Compound, Case, Theory, Remark, Transition-state Bader charge of the reacting S atom [e], Transition-state Bader charge of the reacting H atom [e]
Pt(111) (clean surface), "reaction C4H9S* → C4H8 + SH* at a full inhibitor layer of butanethiol (bound by BuSH → C4H9S* + ½ H2; 5.4 per nm²), 1.67 nm² cell", r2SCAN+rVV10, the reference surface relaxed to a lower form, -0.24, 0.16